Q: What does PET-MAD corrected by r2SCAN, by classical dynamics give for AlLi₅O₄ (Ccc2, #37) (element: Li, temperature: 600, vacancies: 0) (remark: an upper limit)?
A: The log10 of Li's tracer diffusion coefficient (or its upper limit) at 600 K in the perfect crystal, in dynamics under a potential corrected by DFT is -6.81 cm²/s and the log10 of Li's ionic conductivity (or its upper limit) at 600 K in the perfect crystal, in dynamics under a potential corrected by DFT is -1.47 S/cm.